First-principles data

Q: What does r2SCAN+SOC give for a (100) slab of Sn3Sb2As [I4/mmm] (8.5 Å thick film)?
A: The DOS within ~0.2 eV of EF is 0.475 states/eV per atom.

Q: What does DFT-LDA give for a freestanding sheet of Pt2ZrS2Se4 [Cm] (2-layer-thick film)?
A: The theoretical band gap is 0.71 eV.